Computed values

Crystal & Case & Functional & Remark & IR band intensity per simulation cell (electric field along the surface normal) [km/mol] \\
\hline
amorphous SiO₂ with 4.1 OH/nm² & band of the antisymmetric Hf-O stretch of OH bonded to Hf (mixed with the motion of the slab's own bonds; one mode per cell) at the reacting site before the step O-H* + O-Hf(OH)3* → (O)2Hf(OH)2* + H2O (earlier: HfCl4 binds at O-H and loses Cl as HCl, then H2O replaces the grafted group's Cl with OH, releasing HCl (three times)), computational cell 1.5 nm² in area & r²SCAN+rVV10 & not checked against measurements; one small patch, and a learned potential made the glass; less sure, as it couples to atoms that were held & 32 \\